When the (010) surface of Ni2SiGe (Pmc21) (11.5 Å film) is calculated with PBE, the E_surf is 1.91 J/m^2.
When the (010) facet of Cd₄SSe₃ (Cm) (4.3 Å film) is calculated with PBE, the conduction band minimum below the vacuum level is 3.80 eV.